First-principles data

With r2SCAN+rVV10, we obtain for strontium lanthanum telluride (SrLaTe2) (P4/mmm, No. 123) (face: (0 0 1)) a ⟨γ⟩_Wulff of 0.52 J m-2, a percentage of total facet area from the dominant form in the equilibrium morphology of 66 %, a flatness of the equilibrium crystal habit of 1.01, an elongation of the Wulff shape of 1, a formation energy E_f of 5 nm NPs of -1.738 eV atom⁻¹ and a {001} Wulff area fraction of 34 %.
With DFT-r2SCAN, we obtain for intermetallic Y5Sn4 (Pnma, No. 62) a magnetic moment per atom of 0.00 μ_B/atom.
Calculations on yttrium nickel rhodium arsenide (YNi3Rh3As4) (P-6m2, No. 187) with DFT-r2SCAN yield a shear modulus of 64.8 GPa and a Young modulus of 173 GPa.
With DFT-HSE06, we obtain for ordered BeTe0.2S0.8 (P21, No. 4) a computed bandgap of 4.03 eV.
With HSEsol, we obtain for AgBiCu15Ga8Al7Te32 (P1) a cell volume per atom of 27.3 Å3/atom.
Calculations on Cs2Ni3C14Te4 (P6/m) with DFT-r2SCAN yield a D_calc of 4.34 g/cm^3, an energy above the convex hull of competing phases of 4 meV/atom, an energy of cohesion of 5.91 eV atom⁻¹ and a Fermi-level density of states of 0.10 per eV per atom.
With DFT-r2SCAN, we obtain for the (01-11) surface of Hf3IrPtCuInSnSb (P3m1) (remark: may be polar) a surface energy per unit area of 1.73 J m-2.
With DFT-HSE06, we obtain for aluminum tungsten oxide (Al2WO6) (P42/mnm, No. 136) a computed smallest valence-to-conduction band separation at the same k-point of 3.05 eV and a computed electronic band gap Eg with SOC included of 3.05 eV.